* SrPb2Bi (P4/mmm), (112) surface: r²SCAN+rVV10 E_vac − E_F 3.42 eV
* Li3V4O12 (P-1): r²SCAN+rVV10 shear modulus G 50 GPa, Young's modulus 127 GPa
* Nb2Ge (Pnnm): r2SCAN formation energy from the elements -0.45 eV per atom
* Ir7Si4 (R-3m): r2SCAN ρ 15.24 g cm⁻³, energy relative to competing phases 14 meV atom⁻¹, E_coh per atom 6.84 eV per atom, N(E_F) 0.57 per eV per atom
* RhPdAuIn2 (P2/m): r²SCAN+rVV10 shear modulus G 31 GPa, Young's modulus 88 GPa
* LiNbO2 (P63/mmc): G₀W₀@r²SCAN (with r²SCAN's spin-orbit coupling added) minimum vertical band gap from one-shot GW with spin-orbit coupling 2.38 eV, calculated energy difference between the lowest direct and fundamental quasiparticle gaps (G₀W₀ including spin–orbit coupling) 0.00 eV
* KMo2SbSe (P-6m2): r²SCAN+rVV10 bulk elastic modulus 28 GPa
* MnO2 (Pnnm), (100) surface, on: cation: r²SCAN+U cation-site H2O adsorption energy -1.19 eV, cation-site NH3 adsorption energy -1.59 eV, E_ads(H2O) − E_ads(NH3) on a metal or metalloid ion 0.40 eV
* Ag15CuTa15NbO48 (P1): r²SCAN, over all directions electron effective mass m* 0.60 m0
* Ca4Ni3Sc(P2O7)4 (P1): r²SCAN+U shear modulus G 40 GPa, Young's modulus 103 GPa
* CsAg2S2 (I4/mmm): r2SCAN net spin moment 0.00 μ_B/atom
* chalcopyrite zinc tin nitride: HSE06 calculated lowest direct bandgap 1.18 eV, bandgap calculated with spin–orbit coupling (SOC) 1.18 eV
* NaNd2Co2Si2 (I4/mmm): PBEsol formation energy from the elements -0.60 eV per atom
* CsC6O3NH4 (P21/c): HSE06 calculated lowest direct bandgap 3.83 eV, bandgap calculated with spin–orbit coupling (SOC) 3.83 eV
* ditantalum carbide (Ta2C) (P63/mmc): r2SCAN net spin moment 0.00 μ_B/atom
* GaAl(BO3)2 (P2/c): r2SCAN cell volume per atom 8.2 Å^3/atom